DFT results

Within r2SCAN, CaMn3Au2 in P6/mmm, No. 191 is found to have a site magnetic moment (max.) of 4.14 μB, a net magnetization of 0.39 T, a Fermi-level spin polarization magnitude of 1 % and a min(E_non-FM) − EFM of -82 meV per magnetic atom.

Within r2SCAN, CsFe2P4 in I4/mmm, No. 139 is found to have a site magnetic moment (max.) of 2.30 μB, a net magnetization of 0.00 T, a Fermi-level spin polarization magnitude of 0.00 % and a min(E_non-FM) − EFM of -45 meV per magnetic atom.